A (0001)-oriented surface of dhcp silver (4.7-Å-thick slab) was studied in DFT (LDA), where its work function equals 4.97 eV. In the lab, Ag (Fm-3m) shows a work function of 4.7 eV (clean surface).

Within DFT (r2SCAN), the (010) surface of orthorhombic PtSi (space group Pnma) (3.6 Å film) is found to have a work function of 5.13 eV. Measurements on PtSi (Pnma) find a work function of 5.4 eV (approximate mid-value of reported values).

Within r2SCAN+SOC, a (100) thin film of NbMo5 (slab thickness ca. 8 Å, Miller indices {111} referred to the underlying cubic lattice) is found to have a work function of 3.95 eV.

The (100) surface of IrRh2Sn (space group I4/mmm) (7.9 Å film) was studied in DFT (PBEsol), where its work function equals 4.95 eV.